DFT results

amorphous InGaZnO4 (cooled at 3 K/ps), O atom (bonded to 3 In and 1 Zn; 2.64 Å from the defect) at an O vacancy (charge +2; the missing O was bonded to 2 In and 1 Ga; nearest metals In at 2.5 Å, In at 2.6 Å, Ga at 2.6 Å, Ga at 3.2 Å and Zn at 3.2 Å) | HSE06 on r2SCAN geometries (remark: such values missed their lab check; a learned potential made the glass) | quadrupole coupling C_Q of ¹⁷O -4.14 MHz
bare ruthenium(0001), reaction [C4H9S]* + Ti(NMe2)4 → NMe2* + [C4H9S]Ti(NMe2)3 (Ti(NMe2)4 = tetrakis(dimethylamido)titanium) at a full inhibitor layer of butanethiol (bound by BuSH → C4H9S* + ½ H2; 5.7 per nm²), 1.57 nm² cell | rev-vdW-DF2//r2SCAN+rVV10 (remark: not checked against measurements; a structure isn't fully relaxed; a surface atom is drawn up, over an unknown barrier; an inhibitor lifts off the surface, over an unknown barrier; from a constrained structure, not a true saddle; its electronic state is in doubt) | transition-state energy (relative to the separated reactants) 6.64 eV | activation barrier (from the adsorbed state) 7.16 eV
TiSi2 (Cmcm), exchange of a host Ti atom with a neighboring Ti vacancy, 3.31 Å jump with fractional vector 0, -0.21, 0.5 | LAK + a wind-force scattering model (remark: the same calculation in r2SCAN missed its lab check; its sign is often wrong in transition metals) | electron-wind coefficient K, the wind's effective charge times the resistivity (negative if pushed along the electron flow) (current along the jump) 294 μΩ cm
amorphous SiO2 with a surface OH concentration of 4.1 × 10¹⁴ cm⁻², etch step (*O)2SiF2 + HF(g) + H2O(g) → (*O)SiF3 + *OH + H2O(g) (HF breaking the Si-O back bond, with H2O as the proton's relay), at a site where one Si atom starts bonded to F at 1.58, F at 1.58, O at 1.59, O at 1.61 Å, 1.45 nm² cell | HSE06-D3(BJ)//r2SCAN+rVV10 (remark: not checked against measurements; a better way to the gas may need less; one patch of a glass that a learned potential made; one site of one small amorphous model; the reference surface relaxed to a lower form; the surface is metastable, as it has a lower form) | desorption energy of the gaseous product 0.70 eV